Calculated properties

crystal & symmetry & method & calculated E$_g$ [eV] \\
\hline
Ti2Fe3Ge & P63/mmc & r2SCAN & 0.00 \\
orthorhombic Y$_4$SbS$_2$ & Cmcm, #63 & r2SCAN & 0.00 \\